Computed values

crystal	symmetry	functional	CIE L*	a* (CIELAB colour)	b* coordinate in CIELAB colour space	chroma C*
WRu5Si4	P4/mmm, no. 123	DFT-r2SCAN	75	-1	1	2
MnRhPtGa	Pmmm, no. 47	DFT-r2SCAN	76	3	3	4
MgNi2Sn	P63/mmc, no. 194	DFT-r2SCAN	67	0.00	-6	6
MoBi2S	C2/m	r2SCAN+rVV10	78	0.00	3	3
CaIr4Ge2	P42/mnm, no. 136	DFT-r2SCAN	78	0.00	-2	2
HfPdSi	P-62m, no. 189	DFT-r2SCAN	75	1	2	2
CaCu6Sb2	P4/mmm, no. 123	DFT-r2SCAN	77	3	10	11
Y3ScTe4	Cmmm, no. 65	r2SCAN+rVV10	55	26	23	35